First-principles data

CNb2S MAX phase by MS2 => heat of formation -0.9 eV per atom
MgCdCu3Sn (P63mc) by PBEsol => heat of formation -0.1 eV per atom
Sr4Zn3Ga (Pmm2) by PBEsol => heat of formation -0.2 eV per atom
SnSi5C6 (P-4m2) by PET-MAD-S 1.6 (machine-learned potential) => heat of formation -0.1 eV per atom
Ba2Y2O5 (P4/mmm) by TM => heat of formation -3.2 eV per atom
Cd4MgTe8Zn3 (P3m1, No. 156) by PET-MAD-S 1.6 (machine-learned potential) => heat of formation -0.6 eV per atom
Hf3Ir6ScY2 (Immm, No. 71) by optB88-vdW (remark: doubtful: it includes the strain energy of another functional's geometry) => heat of formation -0.9 eV per atom
AgRh8 (I4/mmm, No. 139) by optPBE-vdW => heat of formation 0.3 eV per atom